formula, symmetry, system, functional, remark, a_iso(²⁷Al) [MHz], b(²⁷Al) = (A∥ − A_iso)/2 [MHz]
w-AlN, -, "C-for-Al substitution (C_Al), charge -2, spin 1/2, about Cs symmetry, nucleus: Al with 4 N at 1.83 to 1.91 Å, 4.39 Å from the atom with the most spin", PBEsol on HSE06 geometries, this charge is never the stable one; the isotropic part lacks core polarization, 8.90, 0.76
α-Al2O3, No. 167, "N-for-O substitution next to a vacancy on the Al sublattice (N_O–V_Al), charge -3, spin 1/2, about C1 symmetry, nucleus: Al with 5 O at 1.85 to 2.00 Å and 1 N at 1.89 Å, 1.89 Å from the atom with the most spin", PBEsol on HSE06 geometries, the isotropic part lacks core polarization, -27.0, 0.72